When the reaction HfCp2Cl2 → C10H9Cl2Hf* + H* (by C-H scission; HfCp2Cl2 = dichlorobis(cyclopentadienyl)hafnium) on clean Cu(111) surface (lateral cell area: 0.88 nm²) is calculated with r²SCAN+rVV10, the net Bader charge of the reacting C atom at the TS is -0.36 e and the net Bader charge of the reacting H atom at the TS is -0.09 e.